Computed values

At the PET-OMat-S+D3(BJ) (machine-learned potential) level, Mo4S7Se (P3m1, trigonal) shows a heat of formation of -0.97 eV atom⁻¹. According to GGA-PBEsol, AlInPt (F-43m, cubic) (remark: doubtful) has a DOS near EF (about ±0.4 eV) of 0.426 states/eV per atom.